| formula | symmetry | theory | remark | result |
|---|---|---|---|---|
| Cd3HgSn4Se4 | P3m1, No. 156 | DFT-r2SCAN | doubtful: the cells may differ in a second way, such as a distortion that only some of them made, so their differences needn't come from the stated change | highest Γ-point phonon frequency of the simulation cell 189.9 cm-1; mixing energy relative to HgSnSe and CdSnSe in the P3m1 structure -9.009 meV atom⁻¹ |
| Al2SiGeP2 | Cm, No. 8 | DFT-PBEsol | - | highest Γ-point phonon frequency of the simulation cell 438.9 cm-1; mixing energy relative to AlSiP and AlGeP in the R3m structure 17.23 meV atom⁻¹ |